Computed values

orthorhombic PbMnO4 (Cmmm), substitutional chromium impurity at the manganese site (Cr_Mn), -1.2% biaxial strain in the (001) plane ({001} in the parent tetragonal cell), 1/4 doping by PBE -> total spin moment ms of the cell 10.94 μ_B, largest atomic spin magnetic moment 2.489 μ_B
monoclinic Cd3Zn2Se4Te (010) surface (Cm), 6.5 Å slab by PBE+D3 (remark: doubtful: it includes the strain energy of another functional's geometry) -> surface formation energy 0.53 J/m²
tetragonal NiZn (110) surface, 5.7 Å slab by r²SCAN -> work function 4.58 eV
orthorhombic InGa2P2As (100) surface (Imm2), 8.1 Å slab by PBE -> surface formation energy 0.56 J/m²
monoclinic SnGeSi4N8 (Pm), neutral vacancy on the silicon sublattice (V_Si) (site 1 of 4), 28 atoms per supercell by PBE -> average outward relaxation of the first-neighbor shell around the defect 0.107 Å, maximum change in position of a host atom 0.325 Å
tetragonal magnesium silver antimonide (I-4m2), neutral antisite silver on the magnesium sublattice (Ag_Mg), biaxially strained by +1.2% in the (001) plane, cell of 24 atoms by TPSS -> average DOS within approximately ±0.4 eV of the Fermi level 0.187 states/eV per atom
triclinic HfGeSi2N4O2 (P1) by PBE (remark: doubtful) -> electron effective mass m* 0.52 m_0
tetragonal iron mononitride (I-4m2), neutral vacancy on the iron sublattice (V_Fe), biaxially strained by +2.4% in the (001) plane, cell of 32 atoms by PBEsol -> average outward relaxation of the first-neighbor shell around the defect 0.280 Å, maximum change in position of a host atom 0.280 Å
orthorhombic GaAl2P2As (010) surface (Imm2), 3.9 Å slab by HSE06@PBE -> calculated lowest direct bandgap 2.874 eV
monoclinic Si2GeN4 (P2_1/m), neutral vacancy on the silicon sublattice (V_Si) (site 2 of 2), 42 atoms per supercell by r²SCAN -> total spin moment ms of the cell 4 μ_B, largest atomic spin magnetic moment 0.681 μ_B
Ga2TeSe (P63mc), sheet, 3 layers by HSE06@PBE (remark: doubtful) -> electron affinity 3.60 eV
rock salt rubidium bromide (Fm-3m), neutral interstitial hydrogen atom (H_i), 32 atoms per supercell by PBEsol -> total spin moment ms of the cell 1 μ_B
rhombohedral ZnSnAsSb (R3m), neutral vacancy on the arsenic sublattice (V_As), 28 atoms per supercell by PBEsol -> average outward relaxation of the first-neighbor shell around the defect 0.308 Å, maximum change in position of a host atom 0.645 Å
stage-1 LiC6 (10-10) surface, 7.5 Å slab by PBE -> work function 5.55 eV
rhombohedral Sb2STe2 (R3m) by PET-OMAD-S+D3(BJ) (machine-learned potential) -> compression modulus 50 GPa
rhombohedral dimolybdenum nitride (11-20) surface (R-3m), 7.3 Å slab by PBE -> mean nearest-neighbour (NN) spacing 2.054 Å, height difference between the highest and lowest nuclei in the film 6.203 Å, shortest interatomic contact 1.949 Å